wurtzite MgS (space group P63mc); LDA; relative energy vs. the sphalerite-type polymorph: -8.79 meV atom⁻¹